Computed values

Crystal; Space group; System; Functional; Result; lab value
AuAlS2; R-3m; -; r²SCAN+D4; "ρ 6.25 g/cm³; energy relative to competing phases -47 meV/atom"; -
ordered Ga0.5Al1.5O3; R3; -; r²SCAN; "ρ 4.67 g/cm³; energy relative to competing phases 10 meV/atom; E_coh 6.06 eV atom⁻¹"; -
intermetallic Li2RhIr; Pnma; -; r²SCAN+rVV10; "ρ 9.85 g/cm³; total density of states (TDOS) at E_F 0.611 per eV per atom"; -
ScRh2H3; Imm2; -; r²SCAN; "ρ 7.28 g/cm³; E_coh 4.08 eV atom⁻¹; total density of states (TDOS) at E_F 0.278 per eV per atom"; -
Na3HO; R3c; -; rev-vdW-DF2; "ρ 1.79 g/cm³; energy relative to competing phases 38 meV/atom"; -
intermetallic Y2Ru; Pnma; -; r²SCAN; "ρ 6.41 g/cm³; energy relative to competing phases 46 meV/atom; E_coh 5.13 eV atom⁻¹; total density of states (TDOS) at E_F 0.39 per eV per atom"; -
Pb2(BO3)Br; P321; -; r²SCAN+rVV10; "ρ 6.46 g/cm³; energy relative to competing phases -4 meV/atom; E_coh 5.01 eV atom⁻¹"; -
TiMo2C2 (titanium molybdenum carbide); P-3m1; -; PBEsol; "ρ 7.82 g/cm³; total density of states (TDOS) at E_F 0.37 per eV per atom"; -
Sr3CdZn5O9 (strontium cadmium zinc oxide); Cc; -; r²SCAN; "ρ 5.34 g/cm³; energy relative to competing phases 38 meV/atom; E_coh 4.20 eV atom⁻¹"; -
SnWO4 (tin tungsten oxide); I41/a; -; r²SCAN+rVV10; "ρ 7.19 g/cm³; energy relative to competing phases 88 meV/atom; E_coh 5.86 eV atom⁻¹"; -
Sm3SbO7; Cmcm; -; r²SCAN; ρ 7.47 g/cm³; -
K2VOF5; I4mm; -; r²SCAN; "ρ 2.90 g/cm³; energy relative to competing phases -18 meV/atom; E_coh 4.56 eV atom⁻¹"; -
K2Ag3BH4; R3; -; r²SCAN+rVV10; "ρ 3.66 g/cm³; energy relative to competing phases 69 meV/atom; E_coh 2.91 eV atom⁻¹; total density of states (TDOS) at E_F 0.14 per eV per atom"; -
Rh3PtP2 (rhodium platinum phosphide); P-4m2; -; r²SCAN; "ρ 11.01 g/cm³; energy relative to competing phases -1 meV/atom; E_coh 5.55 eV atom⁻¹; total density of states (TDOS) at E_F 0.22 per eV per atom"; -
K5BiWO4 (potassium bismuth tungsten oxide); C2; ISPIN = 1; r²SCAN; "ρ 3.71 g/cm³; E_coh 4.04 eV atom⁻¹"; -
SbSeI; Pnma; -; rev-vdW-DF2; "ρ 5.69 g/cm³; energy relative to competing phases -36 meV/atom"; density 5.88 g/cm³ (298 K, X-ray)